We ran DFT-r2SCAN on BiRbO2 in C2/c and found that its bulk modulus B is 28 GPa.
We ran DFT-r2SCAN on MnGe2O6 in P42/mnm (temperature: 300, grain: 20) (remark: without scattering by spins) and found that its κ_L along the highest-κ direction at room temperature (r2SCAN, BTE) is 44.58 W/(m·K), its r2SCAN-BTE orientationally averaged lattice thermal conductivity at room temperature in the isotopically pure limit is 38.20 W/(m·K), its κ_L along a at room temperature (BTE, r2SCAN) is 32.53 W/(m·K), its BTE-calculated b-direction phonon thermal conductivity κ_ph at room temperature in r2SCAN is 32.53 W/(m·K) and its c-axis lattice thermal conductivity at room temperature from the Boltzmann transport equation with r2SCAN is 44.58 W/(m·K).
When W3Ta2OsGa2Mg2Sr4Ba6O30 in Immm is calculated with r²SCAN+U, the high-frequency dielectric constant ε_∞ is 5.79, the wavenumber of the softest optical phonon is 38 cm^-1, the highest zone-centre vibrational frequency including the LO shift is 836 cm^-1, the highest principal index of refraction is 2.47 and the max. principal BEC of W is 13.01 e.
When SnBrF in Pna21 is calculated with DD-r²SCANH with spin-orbit coupling, the calculated band-gap energy is 4.79 eV.
We ran r²SCAN+rVV10 on MoTe2 in P21/m and found that its ρ_calc is 7.46 g/cm^3, its energy above the convex hull of competing phases is 15 meV per atom, its energy of cohesion is 3.96 eV/atom and its total DOS at the Fermi energy is 0.212 per eV per atom. In experiments on it, the density is 7.67 g/cm³ (β, monoclinic). In experiments on MoTe2 (P63/mmc), the cohesive energy is 4.05 eV per atom (heats of formation).
We ran r²SCAN+rVV10 on the (210) surface of TlBiTe2 (thallium bismuth ditelluride) in Fd-3m (remark: perhaps lowered by a distortion) and found that its specific surface energy is 0.39 J m⁻².
We ran anisotropic Eliashberg theory in r²SCAN on MgBeBN in P-3m1 and found that its r2SCAN superconducting critical temperature from the anisotropic Eliashberg equations is 30.0 K.
When AlMo3C in Cmcm is calculated with DFT-r2SCAN, the ρ_calc is 8.04 g/cm^3, the energy of cohesion is 5.73 eV/atom and the total DOS at the Fermi energy is 0.535 per eV per atom.
We ran DFT-r2SCAN on the (0001) surface of ZnWMoN4 in R3m (remark: may be polar) and found that its specific surface energy is 1.94 J m⁻².
We ran DFT-r2SCAN on Ni3Zn in Pm-3m and found that its ΔE_f is -0.10 eV/atom.
We ran r²SCAN+rVV10 on V2SiS4 in Fd-3m and found that its bulk modulus B is 101 GPa.
We ran DFT-r2SCAN on In2P3N7 in P-421m and found that its ΔE_f is -0.42 eV/atom.
When Zr4O9 in P1 is calculated with DFT-HSE06, the calculated minimum direct band gap is 5.11 eV.
We ran Boltzmann equation in PET-MAD, on a structure that the potential relaxed and DFT didn't on Hf2NaCs3O6 in Ama2 (temperature: 300) and found that its average κ_L at room temperature (MLIP, BTE) is 0.87 W/(m·K), its highest principal lattice thermal conductivity at room temperature from the Peierls–Boltzmann equation with a machine-learned force field is 1.29 W/(m·K), its lattice contribution to the thermal conductivity at room temperature, minimized over direction (Boltzmann equation, ML interatomic potential) is 0.54 W/(m·K), its lattice thermal conductivity anisotropy ratio κ_max/κ_min at room temperature (BTE, machine-learned potential) is 2.38, its directionally averaged lattice thermal conductivity κ_L of the isotopically pure crystal at room temperature from the phonon BTE with an ML potential is 0.87 W/(m·K) and its average fractional linewidth Γ/ω at room temperature from the phonon BTE with an ML potential is 4.50 %.
We ran DFT-r2SCAN on Cd2MgCaO4 in Pmn21 and found that its high-frequency dielectric constant ε_∞ is 3.78, its lowest Γ-point optical vibrational wavenumber is 61 cm^-1, its highest zone-centre vibrational frequency including the LO shift is 599 cm^-1 and its mean infrared-active phonon frequency is 319 cm^-1.
We ran Meep, on r²SCAN with the gap of HSE06 on ScY2Cs3Se3S3 in Cm and found that its 193 nm extinction ratio as a wire-grid polarizer is 39.9 dB and its 193 nm transmittance as a wire-grid polarizer is 26 %.